one H atom on suspended 1H-WSe2 monolayer with a closest-spaced top–bottom pair of Se vacancies by HSE06-D3(BJ) on r2SCAN+rVV10 geometries (remark: r2SCAN+rVV10 missed the one such barrier measured; only between two bound sites, not for getting free; partly strain, at r2SCAN+rVV10's lattice constant) => barrier to cross the sheet from the site where it first adsorbs 0.51 eV
Langmuir–Hinshelwood step cyclo[C(CHCH)CH(O)CHCHCH](a) + O(a) → cyclo[C(CHC)CH(O)CHCHCH](a) + OH(a) over Rh(100) by harmonic transition-state theory on optB88-vdW//rev-vdW-DF2 (remark: the same calculation in rev-vdW-DF2 missed its lab check on barriers) => log10(kf/s⁻¹) at 200 °C, per site at unit coverages 4.8, log10(kf/s⁻¹) at 300 °C, per site at unit coverages 6.1, log10(kf/s⁻¹) at 400 °C, per site at unit coverages 7.1, common logarithm of the rate constant of the back reaction in s⁻¹ per site, at 300 °C and unit coverages 6.3
O-site-doped InGaZnO4 (R3m, S/(S + O) = 1.56 at.%, N_S = 7.7×10²⁰ cm⁻³), Ga and Zn on distinct layers, neutral supercell dopants, site coordinated by 1 Ga + 3 Zn, host r2SCAN lattice constants, 3m site symmetry, SOC neglected by LAK on r2SCAN geometries (remark: not checked against measurements; another form is close in energy, and other methods may prefer it) => number of free carriers per dopant atom in the host bands 0.00
anatase TiO2 (space group I4_1/amd), N-on-O substitution (N_O), net magnetization 0 μB (q = +5), 1 μB (q = +4) by DD-r2SCAN (remark: it has rearranged away from the named sites; one charge is never the lowest (negative U); the host also self-traps holes; such values missed their lab check) => Eem^vert (h⁺ capture, initial q = +4) 0.71 eV, vertical valence-band-to-defect transition energy, initial charge +5 3.76 eV
Hf0.5Zr0.5O2 (polar orthorhombic Pca2₁) doped with Ho on 12.5% of the cation sublattice and charge-balanced by vacancies on 3.12% of O sites, fully relaxed, one Hf14Zr14Ho4O62 SQS, uniform shift-across (SA) switching path through Pbcm, O passing through the cation planes by DFT-PBEsol (remark: the same calculation in r2SCAN+rVV10 missed its lab check; real films switch at far lower fields) => intrinsic switching field from the maximum slope of the energy path, forward 21.9 MV/cm, backward intrinsic coercive field (maximum-slope estimate from the switching path) 28.8 MV/cm
gaseous pyrrole by binary-encounter-Bethe (BEB) theory on G0W0 levels//ωB97X-D3(BJ) (remark: not checked against measurements) => electron-impact ionisation rate coefficient for Maxwellian electrons at kT = 2 eV 5.8e-16 m³/s, electron-impact ionisation rate coefficient for Maxwellian electrons at kT = 3 eV 3.6e-15 m³/s, electron-impact ionisation rate coefficient for Maxwellian electrons at kT = 5 eV 1.9e-14 m³/s, electron-impact ionisation rate coefficient for Maxwellian electrons at kT = 10 eV 8.9e-14 m³/s
TaSi2 (space group P6222), Zr migration by the vacancy mechanism, on Ta's site, paired with a vacancy of Ta, rich limits set by the pure elements or spontaneous vacancies, ignoring other compounds by optB86b-vdW on r2SCAN geometries (remark: the same calculation in r2SCAN missed its lab check; an upper bound; diffusion in real samples may be far faster) => Q with thermal equilibrium vacancies (Ta-rich limit) 8.46 eV, Q with thermal equilibrium vacancies (Si-rich limit) 7.10 eV
elementary step Si3H8* → SiH3SiHSiH3* + H* on CoSi(100) (Co/Si termination, CH2CHCH2 precoverage 3.4 nm⁻²), cell cross-section 1.17 nm^2 by rev-vdW-DF2 (remark: this method missed its lab check on clean surfaces' barriers; the layer rearranges into a higher form than its reference, and a lower one may exist) => ETS − E(separately adsorbed products) 0.28 eV, Ea,app (from the gas-phase reactant) -1.23 eV
wurtzite AlN (space group P63mc), Ca on Al's site next to Zn on Al's site, charge +1, spin 3/2, about Cs symmetry, nucleus: Ca with 5 N at 2.19 to 2.74 Å, part of the defect, 2.22 Å from the atom with the most spin by hybrid DFT (HSE06) (remark: a state with opposed spins is lower; the ground state is unsure; the isotropic part lacks core polarization) => smallest principal ⁴³Ca hyperfine interaction constant by absolute value -17.3 MHz, principal ⁴³Ca hyperfine coupling of middle magnitude -23.6 MHz, Ca-43 hyperfine principal value with the largest modulus -26.0 MHz
amorphous In-Zn-O with In:Zn = 2:1, O atom (bonded to 2 In and 2 Zn; to 3 In and 1 Zn without the defect; 1.64 Å from the defect) at an O vacancy (charge +2; the missing O was bonded to 1 In and 3 Zn; nearest metals Zn at 1.9 Å, Zn at 2.3 Å, Zn at 2.4 Å, In at 2.5 Å and In at 3.3 Å) by HSE06 on r2SCAN geometries (remark: such values missed their lab check; a learned potential made the glass) => C_Q(¹⁷O) -2.77 MHz
bare monoclinic ZrO2(-111), surface Zr atom (bonded to 6 O, and to N of the adsorbate; 1.0 Å below the adsorbate-free surface's top heavy atom; one of 3 alike) beside intact adsorbed ZrCp(NMe2)3, coverage 0.75 per nm² by PBEsol ΔSCF on r2SCAN+rVV10 geometries (remark: its lab check passed, but had no case like this; less sure for a transition metal in a compound) => Zr 3d5/2 BE shift from the substrate signal -0.04 eV
NH* → H* + N* on Ir(100) by optB88-vdW//rev-vdW-DF2 (remark: the same calculation in rev-vdW-DF2 missed its lab check) => intrinsic activation energy of the surface step, from the adsorbed reactant 1.16 eV
non-crystalline In–Ga–Zn oxide with [In]:[Ga]:[Zn] = 1:2:1, O atom (bonded to 1 In, 1 Ga and 1 Zn; 3.92 Å from the defect) at an O vacancy (charge 0; the missing O was bonded to 1 In and 2 Ga; nearest metals Ga at 1.6 Å, Ga at 1.6 Å, In at 2.9 Å, Ga at 3.1 Å and Zn at 3.1 Å) by DFT (r2SCAN) (remark: such values missed their lab check; a learned potential made the glass) => C_Q(¹⁷O) -4.83 MHz, electric field gradient asymmetry parameter 0.44
hydroxylated α-cristobalite SiO2(101) (4.9 OH/nm², single silanols), etch step (*O)3SiF + HF(g) → (*O)2SiF2 + *OH (HF breaking the Si-O back bond; biaxially strained by -4%), supercell cross-section 1.50 nm² by transition-state theory on HSE06-D3(BJ)//r2SCAN+rVV10 (remark: r2SCAN+rVV10 missed its lab check on barriers) => common logarithm of the rate in s⁻¹ per empty site for crossing the barrier from the gas at 1 Torr and 250 °C -8.0, common logarithm of the rate in s⁻¹ per empty site for crossing the barrier from the gas at 1 Torr and 600 °C -3.7, log10 of the rate constant in s⁻¹ for reaction from the adsorbed state at 25 °C -15.9, log10 of the rate constant in s⁻¹ for reaction from the adsorbed state at 250 °C -3.8, log10 of the rate constant in s⁻¹ for reaction from the adsorbed state at 600 °C 2.7
FeF3(01-12), fivefold site, reaction Fe* + F* + Hhfac(g) → Fe(hfac)* + HF(g) at a top Fe atom (originally bonded to 5 F), 1.33 nm^2 surface supercell by HSE06-D3(BJ)//r2SCAN+rVV10 (remark: not checked against measurements) => energy of reaction for ligand uptake -0.44 eV
Ru(PF3)5* → Ru(PF3)4* + PF3* on Ru(0001) precovered with 2.5 I atoms/nm², cell cross-section 1.59 nm^2 by rev-vdW-DF2 (remark: this method missed its lab check on clean surfaces' barriers; an adsorbed state may be short-lived; the layer rearranges into a lower form than its reference; the layer has a lower arrangement that the search missed; the search may have missed a lower arrangement of the layer; the saddle is mainly another motion than the bond's breaking; further bonds break past the saddle) => ETS − E(separately adsorbed products) 3.49 eV
breaking of the Mo-O bond in a cluster model of MoO3, MoO2(OH)-OMoO2OH, on reaction with F⁻ in the aqueous phase, with 3 extra explicit water molecules and 1 M etchant, route where the new group first attaches to the metal by DLPNO-CCSD(T)/CBS//B3LYP-D4 plus ωB97M-V/SMD solvation (remark: this method missed its lab check; the metal has fewer neighbors than in many solids, so may react far more easily than its film; the metal may hold too few waters; ωB97M-V's barriers on metals are below measured ones; forms with a further bridge, which can be much lower, were left out) => Gibbs free energy of activation ΔG‡ at 25 °C for the greatest climb from the reactants or any previously reached minimum 53.9 kJ mol⁻¹, lg(k/s⁻¹) per bond from Eyring theory at 25 °C and c(etchant) = 1 mol/L 3.3
Pca2_1 Hf0.5Zr0.5O2 (100) slab in vacuum (6 cation layers), polar axis along c, Hf and Zr occupying alternate planes, 1×2 surface supercell, bare, 2 Sm dopant(s) on Hf sites + 1 O vacancy per 51 Å², dopants in the central layers of the film by r2SCAN on r2SCAN+rVV10 geometries (remark: not checked against measurements; the doped film is only metastable; includes a rearrangement of a face) => samarium dissolution energy (bixbyite Sm2O3 in, monoclinic HfO2 out) 0.748 eV per Sm
pyridine adsorbed on bare β-Si3N4(10-10), not dissociated, surface concentration 0.76E14 cm-2 by r2SCAN+rVV10 (remark: the gap nearly closes, so it's sensitive to the cell and method; a bond of the surface opens) => deformation energy of the substrate 0.50 eV, E_def(adsorbate) 0.08 eV, interaction energy between the distorted adsorbate and distorted surface -3.31 eV, Ec^nl contribution to E_ads -0.27 eV
HfO2 (space group Pca21), C on O's site next to Si on Hf's site, charge -1, spin 1/2, on the O site with 4 Hf at a mean 2.18 Å, about C1 symmetry, nucleus: O with 4 Hf at 2.11 to 2.29 Å, 2.75 Å from the atom with the most spin by PBEsol on HSE06 geometries (remark: this charge is never the stable one; the electron may be partly the host's own) => isotropic hyperfine interaction with the oxygen-17 nucleus -10.4 MHz, ¹⁷O anisotropic hfi parameter (A∥ − a)/2 -4.86 MHz, Voronoi spin population of the atom 0.037 electrons
4H-SiC (space group P6_3mc), Au interstitial (Au_i), 4H polytype, charge 0, spin 1/2, about C1 symmetry, nucleus: Si with 4 C at 1.85 to 1.91 Å and 1 Si at 2.45 Å, 2.45 Å from the atom with the most spin by r2SCAN on HSE06 geometries (remark: this charge is never the stable one) => Voronoi spin population of the atom 0.034 electrons
a-InGaZnO4 at a low density of 4.75 g/cm³, O atom (neighbours Zn at 1.85 Å (which has 3 O), Zn at 1.93 Å (4 O), In at 2.04 Å (4 O); 2.91 Å from the defect) at an O vacancy (charge 0; the missing O was bonded to 1 In and 1 Ga; nearest metals In at 1.6 Å, Ga at 1.6 Å, In at 3.2 Å, Zn at 3.6 Å and Ga at 3.8 Å), convolved with a 1 eV broadening function, energies calibrated on the observed peak of ZnO by r2SCAN with a full core hole (remark: not checked against measurements; a learned potential made the glass) => X-ray absorption cross-section σ at O K-edge peak 1 of 3 1.35 Mb, O K-edge XAS intensity at the top of peak 2 of 3 (as a cross section) 0.63 Mb, photoabsorption cross-section σ at the 3rd of 3 O K-edge peaks 0.49 Mb
gas-phase conversion of GeCl4 to GeCl3NHN(CH3)2 via protonolysis by (CH3)2NNH2 with release of HCl by PBE0-D3(BJ)//ωB97X-D3(BJ) (remark: the same calculation in ωB97M-V missed its lab check on activation energies) => enthalpy of activation at 298 K (singlet pathway, from separated reactants) 49.2 kJ mol⁻¹
CoCl2(10-14) slab with one more CoCl2 unit, reaction Co* + 2 Cl* + 2 HBr(g) → CoBr2(g) + 2 HCl(g) at the added Co atom (originally bonded to 4 Cl), 1.49 nm^2 surface supercell by RPBE//r2SCAN+rVV10 (remark: r2SCAN+rVV10 missed its lab check on which materials etch; its electronic state is in doubt) => energy of the overall reaction per atom removed 0.05 eV